Task: estimate the LAK on r2SCAN geometries result for indium-doped 4H-SiC (P6_3mc) with [In_C] = 3.8×10²⁰ cm⁻³ (0.781% of that sublattice) (neutral impurity under periodic boundary conditions, hexagonal-layer site surrounded by 4 Si, site-symmetry group 3m, cell held at the undoped r2SCAN lattice, without spin-orbit coupling) (remark: not checked against measurements; another form is close in energy, and other methods may prefer it).
Answer: share of the conduction band edge on In 2.0 % and spin splitting of the conduction band edge (minority minus majority) 0.007 eV